Simulation summary

α-cristobalite SiO2(101) with 4.9 single silanols per nm², reaction O-BH2* + NH3 → O-BH(NH2)* + H2 (co-reactant's ligand exchange; following O-H* + BH3 → O-BH2* + H2; the grafted B is bonded to one O of the surface), 1.63 nm² cell / HSE06-D3(BJ)//r2SCAN+rVV10 with a ωB97M-V cluster correction (remark: r2SCAN+rVV10 missed its lab check on barriers) / activation barrier (from the adsorbed state) 1.29 eV / transition-state energy (relative to the separated reactants) -0.01 eV / reverse barrier (from the adsorbed products) 1.33 eV